moissanite-6H (silicon carbide), ε_biax = +1.2% in the (11-20) plane
functional: GFN1-xTB (tight binding)
strain-induced change in total energy: 4.562 meV per atom
average in-plane stress (σxx + σyy)/2 (tensile > 0): 5.300 GPa